## SrAuSi in P6̄m2, hexagonal
HSE06 results
computed electronic band gap: 0.00 eV

## AgScS2 in I-42d
PBE0 results
computed electronic band gap: 3.56 eV